| formula | symmetry | system | functional | result |
|---|---|---|---|---|
| Ga1 N3 Sc2 | P2/m | - | DFT-PBEsol | lowest optical phonon at the zone centre (negative if imaginary) -71.03 cm⁻¹ |
| TaVSi4 | Cm | - | PET-MAD-S 1.6 (machine-learned potential) | lowest optical phonon at the zone centre (negative if imaginary) 132.5 cm⁻¹ |
| Cd1 La3 O1 | Pm-3m | -1% [110] uniaxial strain | DFT-PBEsol | lowest optical phonon at the zone centre (negative if imaginary) 68.18 cm⁻¹ |
| Nb2Mo2CN3 | P2/m | - | DFT-PBEsol | lowest optical phonon at the zone centre (negative if imaginary) 178.0 cm⁻¹; electron-phonon coupling constant λ 0.228; electrons' mean free path at 300 K 11.03 nm |